transition-state theory on rev-vdW-DF2//r2SCAN+rVV10 run on bare W(110) surface, MoO2Cl2 adsorbed on a full inhibitor layer of 3-hexyne (bound by hexyne → C6H9* + ½ H2; 3.4 per nm²), simulation cell cross-section 1.48 nm² (remark: not checked against measurements; with estimated vibrations) finished: log10(k_des/s⁻¹) for molecular desorption at 250 °C = 12.9